Simulation summary

Task: estimate the HSE result for sodium yttrium pyrophosphate (NaYP2O7) in P2_1, no. 4.
Answer: calculated minimum direct band gap 7.30 eV and calculated energy gap including spin-orbit interaction 7.28 eV

Q: What does HSE give for GaNiAg<sub>2</sub>F<sub>8</sub> in P2/m?
A: The calculated minimum direct band gap is 0.74 eV.